Computed values

We ran r²SCAN on r²SCAN+rVV10 geometries on a slab model of the orthorhombic Pca21 Hf0.5Zr0.5O2 (111) surface (free-standing, 2 cation layers) (1 O²⁻ per 91 Å² in excess on the positive surface with an equal deficit on the negative surface, 1×2 cell, Hf and Zr occupying alternate planes, polar along c) (remark: not checked against measurements; it may have no barrier to the lower form; only metastable) and found that its surface formation energy (mean of both faces) is 1.53 J/m^2, its relative energy with the bulk monoclinic (P21/c) phase set to zero is 1135.1 meV per cation, its reaction energy per pair of charges placed on the surfaces, relative to the clean slab (negative if favourable) is 2.558 eV and its ΔE_vac (P+ surface minus P− surface) is 0.41 eV.
We ran harmonic transition-state theory on rev-vdW-DF2 on the surface reaction MoOCl3_ads → MoOCl2_ads + Cl_ads on single-crystal Mo(110) (remark: this method missed its lab check on barriers; it probably has a faster way to split) and found that its log10 of the forward rate coefficient in s⁻¹ at 200 °C is 10.3, its log10 of the forward rate coefficient in s⁻¹ at 300 °C is 10.6, its log10 of the forward rate coefficient in s⁻¹ at 400 °C is 10.9, its log10 of the reverse rate coefficient in s⁻¹ per surface site at 300 °C, for unit coverages of the reacting species is 7.4 and its log10 of the probability of reaction per surface impingement from the gas at 300 °C is 0.0.